| crystal | symmetry | case | measured | functional | remark | surface formation energy [J/m2] |
|---|---|---|---|---|---|---|
| MgZnO2 | Pmc21 | (010) surface, 11.4 Å film | - | GGA-PBE | - | 0.91 |
| cubic intermetallic FeCo | Pm-3m | (110)-oriented surface, 11.9 Å slab | - | GGA-PBEsol | - | 2.61 |
| rhombohedral Bi | - | (11-20)-oriented surface, 11.5 Å slab | Bi (phase not stated): mean surface energy 0.501 J/m² (509 to 518 K) | LDA | - | 0.53 |
| monoclinic mercury zinc telluride (HgZn5Te6) | Cm | (010)-oriented surface, 13.0 Å slab | - | Stillinger-Weber (force field) | - | 0.70 |
| FeSi-type RuSi | P213 | (001) surface, 21.3 Å film | - | GGA-PBE | - | 2.10 |
| rhombohedral indium gallium oxide (InGaO3) | R-3 | (0001)-oriented surface, 18.8 Å slab | - | GGA-PBEsol | - | 1.18 |
| rammelsbergite (NiAs2) | Pnnm | (100) surface, 11.8 Å film | - | MACE-MPA-0 (machine-learned potential) | - | 1.17 |
| RuPb2 | P42/mnm | (100) surface, 16.8 Å film | - | GGA-PBEsol | - | 1.06 |
| vaesite (NiS2) | - | (001)-oriented surface, 11.0 Å slab | - | GGA-PBE | doubtful: it includes the strain energy of another functional's geometry | 0.09 |
| CdO | Fm-3m | (110) surface, 10.1 Å film | CdO (Fm-3m): mean surface energy 0.5 J/m² (rough surface enthalpy from heat of dissolution of powder, heat of solution calorimetry) | GGA-PBE | - | 1.14 |
| LiAlO2 | P41212 | (001) surface, 9.4 Å film | - | GGA-PBEsol | - | 1.69 |
| cubic GaN | - | (110)-oriented surface, 9.5 Å slab | - | GGA-PBE | doubtful: it includes the strain energy of another functional's geometry | 1.88 |
| monoclinic TiSiO4 | C2/m | (100)-oriented surface, 4.4 Å slab | - | GGA-PBE | doubtful: it includes the strain energy of another functional's geometry | 1.01 |
| tetragonal intermetallic Fe2CoNi | P4/mmm | (110)-oriented surface, 8.2 Å slab | - | EAM (force field) | - | 1.66 |
| tetragonal LuNi2B2C | I4/mmm | (100)-oriented surface, 5.2 Å slab | - | r²SCAN | doubtful: it includes the strain energy of another functional's geometry | 2.50 |
| SrAgNiAs2 | I-4m2 | (100) surface, 8.5 Å film | - | GGA-PBEsol | - | 0.79 |
| tetragonal titanium vanadium silicide (TiV4Si3) | I4/mcm | (101)-oriented surface, 6.3 Å slab | - | PET-OMAD-S (machine-learned potential) | - | 2.31 |
| tetragonal intermetallic Cr2Tl | I4/mmm | (100)-oriented surface, 6.1 Å slab | - | r²SCAN | doubtful | 1.02 |
| rhombohedral Ti2CN | R-3m | (11-20)-oriented surface, 9.1 Å slab | - | MACE-MPA-0 (machine-learned potential) | - | 3.14 |
| CuO | P42/mmc | (101) surface, 10.3 Å film | - | GGA-PBEsol | doubtful: it includes the strain energy of another functional's geometry | 0.77 |
| NiAl3 | Pnma | (010) surface, 3.7 Å film | - | GGA-PBE | - | 1.66 |
| monoclinic intermetallic NiFe | C2/m | (100)-oriented surface, 16.5 Å slab | - | revPBE | doubtful: it includes the strain energy of another functional's geometry | 1.75 |
| Rb2SiF6 | Fm-3m | (110) surface, 6.1 Å film | - | SevenNet-l3i5 (machine-learned potential) | - | 0.17 |
| trigonal indium gallium aluminum phosphide (InGaAlP3) | P3m1 | (11-20)-oriented surface, 4.0 Å slab | - | PET-OMAD-S (machine-learned potential) | - | 0.69 |
| monoclinic Cu2GeS3 | - | (010)-oriented surface, 17.0 Å slab | - | LDA | doubtful: it includes the strain energy of another functional's geometry | 0.62 |
| marcasite-type OsP2 | - | (010)-oriented surface, 14.7 Å slab | - | PET-OMAD-S (machine-learned potential) | - | 2.04 |
| cuprite Cu2O | - | (111)-oriented surface, 9.8 Å slab | - | PBE+D3 | doubtful: it includes the strain energy of another functional's geometry | 1.06 |
| tetragonal WMoGe2Si2 | P4mm | (110)-oriented surface, 4.6 Å slab | - | PET-OMat-S (machine-learned potential) | - | 1.69 |
| trigonal intermetallic CoNi2 | P-3m1 | (0001)-oriented surface, 6.0 Å slab | - | vdW-DF | doubtful: it includes the strain energy of another functional's geometry | 1.87 |
| cubic ZrC | - | (110)-oriented surface, 10.0 Å slab | ZrC (Fm-3m): mean surface energy 0.9 J/m² | optB86b-vdW | doubtful: it includes the strain energy of another functional's geometry | 3.59 |
| orthorhombic tantalum vanadium carbide (Ta2VC3) | Immm | (010)-oriented surface, 6.5 Å slab | - | PET-MAD-S 1.6 (machine-learned potential) | - | 1.63 |
| Sc3In2GaN6 | C2/m | (010) surface, 14.4 Å film | - | GGA-PBEsol | - | 2.07 |